Calculated properties

formula & symmetry & system & functional & remark & smallest-magnitude principal value of the ¹⁷⁷Hf hyperfine tensor [MHz] & intermediate-magnitude principal value of the ¹⁷⁷Hf hyperfine tensor [MHz] & largest-magnitude principal value of the ¹⁷⁷Hf hyperfine tensor [MHz] \\
\hline
baddeleyite-type HfO2 & - & Ti_i center, charge +3, spin 1/2, about C1 symmetry, nucleus: Hf with 7 O at 2.02 to 2.27 Å and 1 Ti at 2.69 Å, 2.69 Å from the atom with the most spin & DFT-HSE06 & hardly checked against measurements for such a metal; the isotropic part lacks core polarization & 0.16 & -6.82 & -7.73 \\
ordered Hf0.5Zr0.5O2 & Pc, no. 7 & F_O center, polar orthorhombic phase, Hf and Zr in alternate (001) planes, charge 0, spin 1/2, on the O site with 1 Hf and 2 Zr at a mean 2.11 Å, about C1 symmetry, nucleus: Hf with 7 O at 2.06 to 2.23 Å, 3.38 Å from the atom with the most spin & DFT-HSE06 & hardly checked against measurements for such a metal; the isotropic part lacks core polarization & 25.6 & 27.8 & 28.3 \\